Simulation summary

The etch step (*O)4Si + HF(g) + HF(g) → (*O)3SiF + *OH + HF(g) (HF breaking the Si-O back bond, with a second HF as the proton's relay) on bare α-quartz SiO2(0001), closed by siloxane bridges (1.44 nm² cell) was studied in r2SCAN+rVV10 (remark: one edge is a state of the slab's back), where its E_HOMO − E_vac of the slab before reaction equals -8.78 eV, its slab LUMO energy vs. vacuum before the reaction step equals -2.26 eV, its E_HOMO − E_vac of the slab (after the step, any gaseous product desorbed) equals -8.63 eV and its lowest unoccupied energy level of the slab relative to vacuum after the reaction step and removal of any gaseous product equals -2.39 eV.

The etch step (*Si)3Si• + CHF3(g) → (*Si)3SiF + CHF2(g) (the dangling bond taking F from CHF3) on Si(111), with one H on each top Si atom (1.15 nm² cell) was studied in r2SCAN+rVV10 (remark: its k-points omit Γ, so the gap may be too wide), where its E_HOMO − E_vac of the slab before reaction equals -5.06 eV, its slab LUMO energy vs. vacuum before the reaction step equals -3.95 eV and its E_HOMO − E_vac of the slab (after the step, any gaseous product desorbed) equals -5.25 eV.

Within r2SCAN+rVV10, the etch step (*N)2SiF2 + HF(g) + HF(g) → (*N)SiF3 + *NH + HF(g) (HF breaking the Si-N back bond, with a second HF as the proton's relay; once the site has reacted with 1 HF) on a-Si3N4 surface at coverages of 4.3 nm⁻² for NH2 and 4.3 nm⁻² for NH (Si site, starting coordination 2 F (1.59, 1.61 Å) + 2 N (1.73, 1.75 Å), rupture of the 1.73 Å bond, lateral cell area 1.16 nm²) (remark: one patch of a glass that a learned potential made; one site of one small amorphous model; the surface is metastable, as it has a lower form) is found to have an E_HOMO − E_vac of the slab before reaction of -4.89 eV and a slab LUMO energy vs. vacuum before the reaction step of -0.87 eV.

Within HSE06//r2SCAN+rVV10, an amorphous HfO2 surface with a starting OH density of 6.7 nm⁻², of which 6.7 nm⁻² has been replaced by chlorine (A = 1.20 nm² per surface cell) (remark: a rebuilt layer, which a real surface needn't reach; one patch of a glass that a learned potential made) is found to have a valence band maximum of the slab relative to vacuum of -8.53 eV and a lowest empty electronic level of the slab, measured from vacuum of -3.28 eV.